crystal, symmetry, method, enthalpy of formation [eV atom⁻¹]
NiFeO(AsO4), C2/m, r²SCAN+U, -1.49